DFT results

| Crystal | Space group | System | Method | Remark | Result | expt. |
|---|---|---|---|---|---|---|
| InZrF5 | Cmce | - | DFT-HSE06 | - | theoretical direct band gap 4.14 eV | - |
| SnZn2SeSCl4 | Pcca | - | r2SCAN+rVV10 with independent particles and HSE06's gap, where absorption reaches 1 per μm | by direct transitions alone, 0.30 eV above the indirect gap | E(α = 1 μm⁻¹) 2.61 eV | - |
| CsRbSn2O3 | R-3m | - | r2SCAN+rVV10 | - | V/N 24 Å3/atom | - |
| TiGe7O16 | Cmmm | temperature: 300 | DFT-HSE06 | - | HSE06 lattice thermal conductivity κ_lat in the c direction at room temperature from the phonon Boltzmann equation 32.41 W m⁻¹ K⁻¹ | - |
| Ta2Ti2Zn2CaO12 | R-3 | - | DFT-HSE06 | - | magnetic moment 0.0 μB/atom | - |
| strontium tungsten oxide (SrWO4) | P2_1/c | temperature: 300 | Boltzmann equation in PBEsol | - | average lattice thermal conductivity at room temperature from the Boltzmann transport equation (PBEsol) 1.03 W m⁻¹ K⁻¹; lattice thermal conductivity along the least conductive direction at room temperature (BTE, PBEsol) 0.81 W m⁻¹ K⁻¹; max/min anisotropy ratio of κ_lat at room temperature from Boltzmann transport calculations using the PBEsol functional 1.47; PBEsol-BTE average phonon linewidth normalized by frequency at room temperature 4.69 %; interband tunnelling share of κ_lat at room temperature (Boltzmann equation, PBEsol functional) 48.75 % | SrWO4 (I41/a): thermal conductivity = 3 W/(m K) (single crystal, 298 K) |
| V2Ba3Se8 | I-43d | - | DFT-r2SCAN | - | density ρ 4.47 g/cm³; formation energy ΔE_cp relative to the most competing phases -5 meV/atom; atomisation energy per atom 4.26 eV/atom | - |
| Re2Mo2N | R-3m | - | r2SCAN, with independent particles | - | imaginary part of the film's refractive index at 365 nm 3.21; film RI at 365 nm 4.10 | - |
| Ga4ZnSb4Te | P1 | - | DFT-HSE06 | - | theoretical VBM–CBM gap 1.0 eV | - |
| IrSc6O12 | R-3 | - | DFT-r2SCAN | - | largest atomic magnetic moment 1.18 μB; net magnetization 0.00 T; E(lowest non-FM order) − E(FM) -4 meV per magnetic atom | - |
| 2H-TaLiSe2 | P6_3/mmc | - | DFT-HSE06 | - | theoretical direct band gap 1.86 eV | - |
| lanthanum monosulphide (LaS) | P6_3/mmc | (10-12) face | DFT-r2SCAN | - | work function φ 2.2 eV | LaS (phase not stated): work function = 3.73 eV (1500 K, thermionic emission) |
| Al2Zn | P4/nmm | - | r2SCAN+rVV10 | - | heat of formation 0.0 eV/atom | - |
| Sr2La3C10 | I4/mmm | - | DFT-r2SCAN | - | magnetic moment 0.0 μB/atom | - |
| TiGeO4 | Cmmm | temperature: 300 | Boltzmann equation in r2SCAN+U | - | r2SCAN+U direction-averaged lattice thermal conductivity κ_L at room temperature 22.3 W m⁻¹ K⁻¹; minimum over directions of the lattice thermal conductivity κ_l at room temperature from Boltzmann transport using r2SCAN with a Hubbard U correction 15.80 W m⁻¹ K⁻¹; ratio of maximum to minimum directional lattice thermal conductivity at room temperature from the Boltzmann transport equation with r2SCAN+U 2.03; average phonon linewidth-to-frequency ratio at room temperature from the Boltzmann transport equation with r2SCAN+U 1.99 %; off-diagonal share of the phonon thermal conductivity at room temperature in an r2SCAN+U BTE calculation 2.07 % | - |
| ScTiB2O6(11-2) | P2/c | - | DFT-r2SCAN | - | surface energy per unit area 0.9 J/m2 | - |
| ZnCu2SiTe3S | Cm | temperature: 300 | DFT-HSE06 | - | phonon thermal conductivity in the direction of highest conductivity at room temperature from HSE06 Boltzmann transport calculations 5.72 W m⁻¹ K⁻¹; HSE06-BTE average κ_lat at room temperature with no isotope scattering 5.38 W m⁻¹ K⁻¹; 4ph share of the total scattering rate of heat-carrying phonons at room temperature (HSE06 phonon BTE) 12.6 %; phonon MFP at 50% of cumulative κ_L at room temperature from the HSE06 Boltzmann transport equation 109.7 nm; lattice thermal conductivity along the a axis at room temperature from the Boltzmann transport equation with HSE06 5.24 W m⁻¹ K⁻¹; lattice thermal conductivity along the b axis at room temperature from the Boltzmann transport equation with HSE06 5.72 W m⁻¹ K⁻¹ | - |
| ThGd2CaAs4(111) | P2/m | - | r2SCAN+rVV10 | - | surface energy per unit area 0.8 J/m2 | - |
| SnAlPO6 | P312 | - | DD-RSH-CAM with spin-orbit coupling | - | theoretical E_g^dir − E_g (DD-RSH-CAM) 0.09 eV | - |
| beta-As2Te3 | R-3m | temperature: 600, bands: hse06, carriers: electrons, doping: 19 | r2SCAN's bands fitted to HSE06's (with spin-orbit coupling) | - | energy gap E_g of the band structure used, at the HSE06+SOC level 0.38 eV | - |
| TiTaN2 | P63/mmc | - | DFT-r2SCAN | the magnetic order is undecided | largest atomic magnetic moment 0.28 μB; net magnetization 0.13 T; abs((N_↑ − N_↓)/(N_↑ + N_↓)) at E_F 5 %; E(lowest non-FM order) − E(FM) 2.5 meV per magnetic atom | - |
| WB2S4 | R3m | - | r2SCAN+rVV10 | - | heat of formation -0.7 eV/atom | - |
| scheelite-type SrMoO4 | I41/a | - | Boltzmann equation in r2SCAN | - | ratio of coherence conductivity κ_c to total lattice thermal conductivity κ_L at room temperature (BTE with the r2SCAN functional) 7.44 %; κ_L anisotropy (max/min) at room temperature from the r²SCAN phonon BTE 1.17; minimum principal component of κ_ph(300 K) from the BTE at the r²SCAN level 3.32 W m⁻¹ K⁻¹; average phonon broadening relative to mode frequency at room temperature from the BTE with the r2SCAN functional 2.12 %; κ_l,avg at room temperature (r²SCAN) 3.7 W m⁻¹ K⁻¹ | thermal conductivity = 0.04 W/(cm K), or 4 W/(m K) (scheelite, single crystal, along a) |
| neodymium oxide fluoride (NdOF) | P-62m | - | r2SCAN+rVV10 | 4f moments left out | magnetic moment 0.0 μB/atom | - |
| Co8K3Te8 | P4/mmm | - | DFT-r2SCAN | - | V/N 27 Å3/atom | - |
| Sc(C2H3O3N2)(OH)F | P2_1 | - | DFT-HSE06 | without LO-TO splitting | highest optical phonon frequency at Γ 3752 cm-1 | - |
| WTiCu4Li2Te8 | I-4m2 | - | DFT-HSE06 | - | heat of formation -0.4 eV/atom | - |
| Ba2Sc2SnS6 | P-1 | (10-1) surface | DFT-r2SCAN | - | ionisation energy 4.5 eV | - |
| In2La5Ca | I4/mmm | - | DFT-r2SCAN | the magnetic order is undecided | largest atomic magnetic moment 0.17 μB; net magnetization 0.00 T; abs((N_↑ − N_↓)/(N_↑ + N_↓)) at E_F 0.00 %; E(lowest non-FM order) − E(FM) -3.3 meV per magnetic atom | - |
| Bi3La19Ba5S29 | P1 | gap: HSE06, wavelength: 248, period: 100, width: 30, height: 150 | Meep, on r2SCAN with the gap of HSE06 | - | extinction ratio of the wire grid at 248 nm 51.3 dB; 248 nm transmittance as a wire-grid polarizer 41 % | - |
| TaInO2F4 | P2_1/c | - | DFT-HSE06 | - | theoretical direct band gap 2.58 eV; theoretical fundamental gap including spin–orbit effects 2.58 eV; density ρ 5.58 g/cm³; formation energy ΔE_cp relative to the most competing phases 90 meV/atom | - |
| MgIn3ON3 | Pmc21 | - | r2SCAN+rVV10 | - | magnetic moment 0.0 μB/atom | - |